| compound | space group | case | method | result |
|---|---|---|---|---|
| MgNiAs | Pnma | - | r2SCAN | real relative permittivity (n² − k²) at 633 nm 8.3; imaginary permittivity ε″ at 633 nm 9.5 |
| FePd2Ag | No. 123 | - | r2SCAN | volume-normalized absorption cross section of a small nanosphere in water (400–700 nm) 14 μm²/μm³; volume-normalized absorption cross section of a small nanosphere in water (700–1350 nm) 5.8 μm²/μm³ |
| Co2Mn3Ti(PO4)6 | No. 1 | - | r2SCAN+U shifted to the HSE06 gap | refractive index n along [010] at λ = 589 nm 1.99; refractive index n_a at 589 nm 2.03; refractive index at 589 nm normal to the ab plane 2.24 |
| Y8As3NSe4 | No. 166 | - | r2SCAN | wavelength of the reflectance dip 630 nm; dip reflectance 12 % |
| magnesium hexafluoroantimonate | No. 2 | antimony-121 Mössbauer spectra | r2SCAN+rVV10 | δ(Sb) relative to InSb 9.92 mm/s; Mössbauer quadrupole coupling of antimony -2.33 mm/s; antimony electric field gradient (V_zz) 5.31 ×10²¹ V/m²; EFG asymmetry parameter η at the Sb site 0.22 |
| rock-salt germanium(II) sulfide | No. 225 | - | r2SCAN | stiffness coefficient c11 185 GPa; stiffness coefficient c12 9.6 GPa; stiffness coefficient c44 38.6 GPa |
| SrMg5Zn2 | No. 71 | - | r2SCAN | average volume per atom 23.8 A^3/atom |
| SrLaNi2Sb2 | No. 164 | - | r2SCAN | closest Ni–Sb contact distance 2.52 Å; closest La–Ni contact distance 3.25 Å; closest Sr–Sb contact distance 3.39 Å |
| BaMg3Au | P21/m | - | r2SCAN | hyperbolic window width 0.00 eV; avg. Im ε_inter for λ from 800 to 2500 nm 45 |
| Ba2Sr6Pd | No. 225 | - | r2SCAN | Ba 5d PDOS at E_F (states/eV/Ba atom) 0.92; Sr 4d PDOS at E_F (states/eV/Sr atom) 0.53; Pd 4d PDOS at E_F (states/eV/Pd atom) 0.019 |
| KAu4In2 | I4/mcm | - | r2SCAN | CIELAB lightness 80; CIELAB a* -2; yellowness (b*) 3; C*_ab 3 |
| YSn4 | Imma | - | r2SCAN | 4d-projected electron count per Y site in the occupied bands 2.2; mean energy of the filled yttrium 4d states measured from the Fermi level -2.69 eV; 5s-projected electron count per Sn site in the occupied bands 1.5; mean energy of the filled tin 5s states measured from the Fermi level -7.09 eV; 5p-projected electron count per Sn site in the occupied bands 2.5; mean energy of the filled tin 5p states measured from the Fermi level -3.18 eV |